First-principles data

With DFT (r2SCAN), we obtain for monoclinic MgH<sub>4</sub>C<sub>4</sub>O<sub>6</sub> (110) in #15 (H-terminated, with O beneath, from the bulk band edges) an ionization potential of 7.33 eV.

With hybrid DFT (HSE06), we obtain for the germanium-germanium pair (Ge<sub>Y</sub>–Ge<sub>Y</sub>) in cubic yttria (remark: some electrons of Ge_Y–Ge_Y(-4) may be the host's own; the host may rearrange around Ge_Y–Ge_Y(-4); shallow levels aren't counted) a lowest stable charge of -4 e.

With r²SCAN+rVV10, we obtain for monoclinic Cu<sub>2</sub>Al<sub>2</sub>Te<sub>3</sub>S (001) in #5 (Cu-terminated, with Te beneath, from the bulk band edges) an ionization potential of 4.94 eV.

With r²SCAN+rVV10, we obtain for the (100) surface of Ag2SnTeS2 in Cmc21 (ending in Ag over S) a surface energy of 0.33 J/m².